DFT results

Compound; Case; Theory; Remark; Result
gaseous OtBu⁻; anion of: tert-butoxyl radical; ωB97M-V//ωB97X-D3(BJ); -; ground-state spin multiplicity (2S + 1) 1
vacuum-separated ZrO2 (001) slab containing 6 cation planes and constructed from the non-centrosymmetric orthorhombic structure (space group Pca2_1); polar axis [001], (1×2) surface cell of 53 Å² with 1 × (OH⁻ adsorbed on the P+ surface, H⁺ on the P− surface); r2SCAN+rVV10; not checked against measurements; "mean Bader charge of the cations in cation layer 1 from the face the polarization points toward 2.62 e; mean Bader charge of the cations in cation layer 2 from the face the polarization points toward 2.67 e; mean Bader charge of the cations in cation layer 3 from the face the polarization points toward 2.67 e; mean Bader charge of the cations in cation layer 4 from the face the polarization points toward 2.68 e; mean Bader charge of the cations in cation layer 5 from the face the polarization points toward 2.68 e; mean Bader charge of the cations in cation layer 6 from the face the polarization points toward 2.61 e"
transition state of the gas-phase reaction MoOF4 + Si(NH2)(OSiH3)3 → MoO(NHSi(OSiH3)3)F3 + HF; "singlet path; second reactant: a molecular model of an amino group on oxide; surface modeled: silicon oxynitride"; ωB97X-D3(BJ); -; "forming H–F bond length 1.12 angstrom; forming-bond H-F Mayer BO 0.55"
gas-phase dissociation GaH3(OMe2)⁺ → GaH3⁺ (as loosely held pieces) + Me2O; -; ωB97M-V//ωB97X-D3(BJ); not checked against measurements; reaction energy for dissociation at 0 K 1.95 eV
Y-doped polar orthorhombic Hf0.5Zr0.5O2 (Pca2₁) with Y on 6.25% of cation sites and charge-compensating vacancies on 1.56% of O sites; (111) film, equibiaxial strain +1%, one SQS realization, cell contents Hf15Zr15Y2O63; r2SCAN+rVV10; -; "average Bader charge of Y 2.24 e; average Bader charge of Hf 2.73 e; average Bader charge of Zr 2.69 e; average Bader charge of O -1.36 e"
CH overlayer on tetragonal MoSi2(112) with Si termination; lateral cell area: 1.24 nm²; rev-vdW-DF2; not checked against measurements; "average formation energy per adsorbate at a coverage of 0.8 nm⁻², relative to gas-phase CH4 and H2 0.80 eV; average formation energy per adsorbate at a coverage of 3.2 nm⁻², relative to gas-phase CH4 and H2 0.93 eV; average formation energy per adsorbate at a coverage of 9.7 nm⁻², relative to gas-phase CH4 and H2 1.26 eV"
bare Mo(211); recoil ejection of Mo from the surface, kick along the outward normal to the Mo atom, which has 8 Mo-Mo bonds to the surface and is outermost, 0.97 nm² cell at 0 K, one trajectory after a recoil of 7.444 eV; r2SCAN molecular dynamics; -; "spin moment inside the atomic spheres of the molybdenum at 14.89 fs 0.00 Bohr magnetons; spin moment inside the atomic spheres of the molybdenum at 28.43 fs 2.66 Bohr magnetons; spin moment inside the atomic spheres of the molybdenum at 47.36 fs 3.71 Bohr magnetons; spin moment inside the atomic spheres of the molybdenum at 69.83 fs 4.14 Bohr magnetons; spin moment inside the atomic spheres of the molybdenum at 92.15 fs 4.32 Bohr magnetons; spin moment inside the atomic spheres of the molybdenum at 124.73 fs 4.45 Bohr magnetons"
wurtzite AlN with Zn on 12.5% of the cation sites and Hf on 12.5% of the cation sites; stress-free, one quasi-random Al36Zn6Hf6N48 cell; LDA; -; "ε_11^S (static, ⊥ c) 9.39; ε_33^S (static) 13.71"